Simulation summary

According to DFT (LDA), triclinic ZnSnGePAs in No. 1 has an atomic volume of 20.9 A^3/atom.
According to DFT (r2SCAN), MoRuCu in I4mm has a N(E) within ~0.2 eV of E_F of 0.892 states/eV per atom and an average band velocity magnitude at E_F of 2.581 10⁵ m/s.
According to DFT (LDA), trigonal NbVI6 in No. 162 (+0.75% [11-20] uniaxial strain) has a N(E) within ~0.2 eV of E_F of 0.786 states/eV per atom, a spin polarization P close to the Fermi level of 69.87 % and a largest local magnetic moment (spin contribution) of 2.263 μB.
At the DFT (LDA) level, triclinic C3H3N7Se3 in No. 2 (remark: doubtful: it includes the strain energy of another functional's geometry) shows an E_f of 0.12 eV atom⁻¹.